Simulation summary

Q: What does HSE06 on r2SCAN geometries give for an O atom (of a hydroxyl; neighbours In at 2.24 Å (which has 6 O), In at 2.25 Å (6 O), In at 2.26 Å (5 O); H at 0.976 Å; 0.98 Å from the defect) at interstitial H (charge -1; as a hydroxyl; nearest metals In at 2.7 Å, In at 2.8 Å, In at 2.8 Å, Ga at 2.8 Å and Ga at 2.9 Å) in reduced-density amorphous InGaZnO₄ (ρ = 4.75 g cm⁻³) (remark: such values missed their lab check; a learned potential made the glass; it may ionize in a larger cell; metals trap two of the electrons, and in HSE06 such forms are almost never as stable as charge +1; includes a lasting rearrangement of the glass)?
A: The oxygen-17 quadrupolar coupling C_Q is -5.62 MHz and the asymmetry ηQ of the quadrupole coupling tensor is 0.43.